Compound & Space group & System & Theory & Remark & Result \\
\hline
SrCa(CO3)2 & Pmc21 & (001) surface & r2SCAN meta-GGA & may be polar & surface energy 0.90 J/m² \\
La2SmO3I3 & No. 67 & - & r2SCAN meta-GGA & - & density 5.85 g/cm³; energy above competing phases 4 meV/atom \\
TaAsO4 & No. 9 & - & r2SCAN meta-GGA & - & volume 13.4 Å³ per atom \\
MgW6O12 & No. 148 & - & HSE06 hybrid DFT & - & theoretical band gap 2.17 eV \\
L12 NbCo3 & Pm-3m & - & r2SCAN meta-GGA & - & energy above competing phases 61 meV/atom; states at Fermi level 0.67 per eV per atom \\
Li4Ca3Si2N6 & No. 12 & - & DD-r2SCANH & - & excess of the least direct gap over the band gap by DD-r2SCANH 0.08 eV \\
Mg3Be4Te7 & No. 4 & - & r2SCAN+rVV10 & - & volume 26.7 Å³ per atom \\
Ba12Mn23BeP24 & I222 & - & HSEsol & the magnetic order is undecided & net magnetic moment 0.08 μB per atom \\